First-principles data

4H-carborundum, ($\mathrm{Be_{Si}}$–$\mathrm{H_{i}}$) defect complex, 4H polytype, charge 0, spin 1/2, on the quasi-cubic site of Si, about C1 symmetry, nucleus: Si with 4 C at 1.86 to 1.90 Å, 1.86 Å from the atom with the most spin; PBEsol on HSE06 geometries (remark: the isotropic part lacks core polarization); ²⁹Si a$_{iso}$: 9.47 MHz; axial component b of the ²⁹Si hyperfine tensor (A∥ = a + 2b): 0.17 MHz